DFT results

When a (112̄0) slab of hexagonal InVTiC (space group No. 186) (film 4.6 angstroms in thickness) is calculated with r2SCAN+rVV10, the work function Φ is 3.91 eV.